{"compound": "(100) Cl2Ge3La3 surface", "space_group": "C2/m", "system": "Cl-terminated, with Cl and La beneath", "method": "r²SCAN+rVV10", "isotropic part of the surface stress tensor (positive for tension) [N/m]": 0.1}